Ta3NbO10 (tantalum niobium oxide) (space group No. 25), under biaxial strain of +1% in the (001) plane / DFT (PBE) / distance from tantalum to the furthest atom in its first coordination sphere: 2.459 Å / ε_zz (z normal to the (001) plane): -0.596 %
TaTi3Si4 (space group Pmmm) / r2SCAN meta-GGA / distance from tantalum to the furthest atom in its first coordination sphere: 2.892 Å